Calculated properties

We ran DFT (r2SCAN) on Sr2CuO2At (R-3m) and found that its length of lattice vector a is 4.129 angstrom and its c is 30.05 angstrom.